DFT results

pristine iridium (111) substrate, surface Ir atom (bonded to H and 9 Ir; level with the adsorbate-free surface's top heavy atom; one of 2 alike) beside reacted SiH(NMe2)3 (split into C6H18N3Si (on Ir) and H (on Ir)), at a coverage of 0.98/nm² by r²SCAN ΔSCF on r²SCAN+rVV10 geometries (remark: its lab check passed, but had no case like this; other products may be lower) => binding energy Eb of the iridium 4f7/2 level with respect to the Fermi energy after calibration to one experimental line 60.32 eV, ΔEB(Ir 4f7/2) relative to the substrate line -0.48 eV, ΔBE_initial(Ir 4f7/2) vs. substrate peak -0.49 eV, ΔBE_final(Ir 4f7/2) vs. substrate peak 0.01 eV